AM05 gives the (100) surface of LuNi2Ge2 in I4/mmm (8.1 Å film) a work function of 4.29 eV.

r2SCAN+D3(BJ) predicts that a F_O center in a sheet of dithallium oxide (1 out of 12) (remark: doubtful) has a work function of 3.46 eV.

GGA-PBEsol predicts that FeCoNi(1 0 0) surface in I4mm (6.1 Å thick) has a work function of 4.46 eV.

GGA-PBEsol predicts that WMoGeSi3(1 1 0) surface in P4mm (4.6 Å thick) has a work function of 4.55 eV.

PBEsol+D3(BJ) predicts that a Ge_Sb center in a sheet of Bi2Sb2SeTe5 (1 out of 4) has a work function of 5.17 eV.

GGA-PBE predicts that HfLiGa(11-20) surface in P-6m2 (4.4 Å thick) has a work function of 3.48 eV.

GGA-PBE predicts that a film with its surfaces parallel to the (100) planes of moly disilicide (t ≈ 8 Å, outermost Mo atoms replaced with Nb) (remark: doubtful) has a work function of 4.62 eV.

r²SCAN gives PdTeSe(11-20) surface in P3m1 (7.8 Å thick) a work function of 4.75 eV.

GGA-PBE predicts that W2MoGe2Si4(0 1 0) surface in Imm2 (4.9 Å thick) has a work function of 4.73 eV.

GGA-PBEsol predicts that D019 Mg0.75Cd0.25(10-11) surface (11.0 Å thick) has a work function of 3.84 eV.

GGA-PBEsol predicts that ordered GaTe0.5Se0.5(11-20) surface in R-3m (7.9 Å thick) has a work function of 4.61 eV.

PW91 gives a film with its surfaces parallel to the (001) planes of TiAl2 (t ≈ 12 Å, outermost Al atoms replaced with Ge) a work function of 3.85 eV.

GGA-PBE gives WGeSi(1 0 0) surface in Cmmm (4.7 Å thick) a work function of 4.75 eV.

GGA-PBE predicts that rock-salt hafnium(IV) carbide(0 0 1) surface in Fm-3m (13.9 Å thick) has a work function of 4.09 eV. Measurements on HfC (Fm-3m) find a work function of 3.4 eV.

r²SCAN predicts that CoPtSi2(0 1 0) surface in Pmc2_1 (5.9 Å thick) has a work function of 4.71 eV.

GGA-PBE predicts that the (100) surface of PdNiSi2 in Pmn21 (8.5 Å film) has a work function of 4.74 eV.